First-principles data

[r²SCAN] Mg3Ga7 (space group C2/m): real part of the dielectric function at 633 nm = -42, dielectric loss factor ε″ at 633 nm wavelength = 24
[r²SCAN] FeNi9Si2 (space group P4/mmm): real part of the dielectric function at 633 nm = -14, dielectric loss factor ε″ at 633 nm wavelength = 31
[r²SCAN] LaMg2Pd2Ga2 (space group R-3m): real part of the dielectric function at 633 nm = -5.1, dielectric loss factor ε″ at 633 nm wavelength = 8.0
[r²SCAN] NiPd4 (space group R-3m): real part of the dielectric function at 633 nm = -15, dielectric loss factor ε″ at 633 nm wavelength = 20
[r²SCAN] Sr3Co4Sn4 (space group I-43m): real part of the dielectric function at 633 nm = -2.1, dielectric loss factor ε″ at 633 nm wavelength = 16
[r²SCAN] MnCo2As (space group Fm-3m): real part of the dielectric function at 633 nm = 18, dielectric loss factor ε″ at 633 nm wavelength = 9.1
[r²SCAN] Pt7SnP2 (space group I4/mmm): real part of the dielectric function at 633 nm = -2.6, dielectric loss factor ε″ at 633 nm wavelength = 22
[r²SCAN] YbZn11 (space group I41/amd): real part of the dielectric function at 633 nm = -8.9, dielectric loss factor ε″ at 633 nm wavelength = 46
[r²SCAN] Y2MgRh5Ge2 (space group P4/mbm): real part of the dielectric function at 633 nm = -3.1, dielectric loss factor ε″ at 633 nm wavelength = 17
[r²SCAN] koutekite (Cu5As2): real part of the dielectric function at 633 nm = 8.8, dielectric loss factor ε″ at 633 nm wavelength = 15
[r²SCAN] Zr4RuCu (space group Cmmm): real part of the dielectric function at 633 nm = -1.5, dielectric loss factor ε″ at 633 nm wavelength = 26
[r²SCAN] SrAg2GaSn (space group Imm2): real part of the dielectric function at 633 nm = 0.69, dielectric loss factor ε″ at 633 nm wavelength = 23
[r²SCAN] TaWMoCr (space group F-43m): real part of the dielectric function at 633 nm = 3.7, dielectric loss factor ε″ at 633 nm wavelength = 25
[r²SCAN] Mg3Ga11 (space group Immm): real part of the dielectric function at 633 nm = -39, dielectric loss factor ε″ at 633 nm wavelength = 40
[r²SCAN] Pd6PtZn5 (space group Immm): real part of the dielectric function at 633 nm = -6.8, dielectric loss factor ε″ at 633 nm wavelength = 19
[r²SCAN] Cu3GeSe3S (space group Cm): real part of the dielectric function at 633 nm = 5.2, dielectric loss factor ε″ at 633 nm wavelength = 5.4
[r²SCAN] LaCoCuAl5 (space group Imm2): real part of the dielectric function at 633 nm = 5.4, dielectric loss factor ε″ at 633 nm wavelength = 24
[r²SCAN] MgNi2In (space group P63/mmc): real part of the dielectric function at 633 nm = -4.7, dielectric loss factor ε″ at 633 nm wavelength = 12
[r²SCAN] ordered V2In0.5Ga0.5C (space group P-6m2): real part of the dielectric function at 633 nm = 10, dielectric loss factor ε″ at 633 nm wavelength = 24
[r²SCAN] YAg2Al5 (space group Immm): real part of the dielectric function at 633 nm = -2.3, dielectric loss factor ε″ at 633 nm wavelength = 33
[r²SCAN] MgRh2P2 (space group I4/mmm): real part of the dielectric function at 633 nm = 4.8, dielectric loss factor ε″ at 633 nm wavelength = 16
[r²SCAN] Pd8SbTe2 (space group C2/m): real part of the dielectric function at 633 nm = -4.1, dielectric loss factor ε″ at 633 nm wavelength = 16
[r²SCAN] BaLa3 (space group P4/mmm): real part of the dielectric function at 633 nm = -9.8, dielectric loss factor ε″ at 633 nm wavelength = 18
[r²SCAN] CaRuIrGe2 (space group I-4m2): real part of the dielectric function at 633 nm = 3.8, dielectric loss factor ε″ at 633 nm wavelength = 18